Simulation summary

Ir2MnGa (#225) by DFT-r2SCAN → occupation n_4p per Ga atom 2.4, centroid of the occupied Ga 4p PDOS (E_F = 0) -4.77 eV
Rb4PuF10 (#12) by r2SCAN+U → occupation n_4p per Rb atom 6.0, occupied Rb 4p band centre relative to the VBM -6.86 eV, occupation n_6d per Pu atom 1.2, occupied Pu 6d band centre relative to the VBM -2.61 eV, occupation n_5f per Pu atom 4.4, occupied Pu 5f band centre relative to the VBM -1.10 eV
Ca2MgWN4 (#31) by DFT-r2SCAN → occupation n_5d per W atom 3.5, occupied W 5d band centre relative to the VBM -3.25 eV, occupation n_2p per N atom 4.5, occupied N 2p band centre relative to the VBM -1.85 eV
YMo2Si2C (#123) by DFT-r2SCAN → occupation n_4d per Y atom 2.0, centroid of the occupied Y 4d PDOS (E_F = 0) -3.21 eV, occupation n_4d per Mo atom 5.3, centroid of the occupied Mo 4d PDOS (E_F = 0) -3.18 eV, occupation n_3p per Si atom 2.8, centroid of the occupied Si 3p PDOS (E_F = 0) -3.78 eV